Task: estimate the DFT (PBEsol) result for Co substituting for Al at the Σ5 (210)[001] symmetric tilt grain boundary in L12 Al3Sc (0.89 solute atoms per nm²) (remark: not checked against measurements).
Answer: ΔE<sub>seg</sub>, most stable site, referenced to the like site in bulk Al<sub>3</sub>Sc (negative for binding) -1.07 eV